Calculated properties

Q: What does PET-OMat-S (machine-learned potential) give for MgZn$_{5}$Se$_{2}$Te$_{4}$ [No. 156]?
A: The K$_{0}$ is 43 GPa.

Task: estimate the PET-OMat-S (machine-learned potential) result for TiMoCo$_{6}$ [No. 225].
Answer: K$_{0}$ 201 GPa

Task: estimate the SevenNet-0+D3(BJ) (machine-learned potential) result for HfSnS$_{3}$Se [No. 6].
Answer: K$_{0}$ 36 GPa

Task: estimate the r2SCAN result for Rb$_{2}$PdS$_{2}$ [No. 36].
Answer: K$_{0}$ 35 GPa

Task: estimate the PBEsol result for Mg$_{3}$RuPd$_{2}$InGe$_{2}$ [No. 38].
Answer: K$_{0}$ 106 GPa

Task: estimate the PET-OMat-S (machine-learned potential) result for Y$_{2}$PdMn$_{3}$Sn$_{4}$ [No. 115].
Answer: K$_{0}$ 62 GPa

Task: estimate the PBEsol result for CrCo$_{3}$ [No. 59] (remark: doubtful).
Answer: K$_{0}$ 264 GPa

Task: estimate the SevenNet-0 (machine-learned potential) result for NbSn$_{2}$ [No. 70] (using the WSn$_{2}$ cell parameters).
Answer: K$_{0}$ 96 GPa

Q: What does PBEsol give for Ba$_{2}$GaNbO$_{6}$ [No. 225]?
A: The K$_{0}$ is 167 GPa.

Q: What does PBEsol give for AuCu3-type YPd$_{3}$?
A: The K$_{0}$ is 147 GPa.

Task: estimate the Stillinger-Weber (force field) result for Cd$_{3}$Zn$_{3}$S$_{2}$Se$_{4}$ [No. 156].
Answer: K$_{0}$ 66 GPa

Q: What does rVV10 give for ordered Na$_{0.5}$Li$_{0.5}$VS$_{2}$ [No. 164] (using the NaLiTa$_{2}$S$_{4}$ cell parameters)?
A: The K$_{0}$ is 54 GPa.

Q: What does PBEsol give for LaAsS4 [I41/a]?
A: The K$_{0}$ is 65 GPa.

Q: What does PBEsol give for PuGe$_{2}$ [No. 191] (remark: not the ground state)?
A: The K$_{0}$ is 76 GPa.

Task: estimate the rigid-ion Morse (force field) result for Sc$_{2}$Ti$_{2}$O$_{7}$ [No. 227].
Answer: K$_{0}$ 184 GPa

Q: What does PET-OMat-S (machine-learned potential) give for PtAs [P63/mmc]?
A: The K$_{0}$ is 140 GPa.

Task: estimate the PBEsol result for LaNi2TaO6 [R3].
Answer: K$_{0}$ 143 GPa

Q: What does PET-OMat-S (machine-learned potential) give for Mg$_{2}$Hg$_{3}$ZnS$_{6}$ [No. 156]?
A: The K$_{0}$ is 53 GPa.

Q: What does r2SCAN give for CaLaGaGe [Amm2]?
A: The K$_{0}$ is 55 GPa.

Task: estimate the PET-OMAD-S (machine-learned potential) result for MgCdScN [No. 160].
Answer: K$_{0}$ 68 GPa

Task: estimate the PET-OMat-S (machine-learned potential) result for Ni$_{4}$FeGa$_{5}$ [No. 123].
Answer: K$_{0}$ 155 GPa

Task: estimate the PET-OMat-S (machine-learned potential) result for Nb$_{2}$TaAl [No. 123].
Answer: K$_{0}$ 160 GPa

Task: estimate the SevenNet-0 (machine-learned potential) result for Ir3Co4 [Immm].
Answer: K$_{0}$ 264 GPa

Task: estimate the SevenNet-l3i5 (machine-learned potential) result for ordered In$_{0.625}$Ga$_{0.375}$As [No. 25] (Pmm2 site ordering, fraction of unlike pairs = 38%).
Answer: K$_{0}$ 51 GPa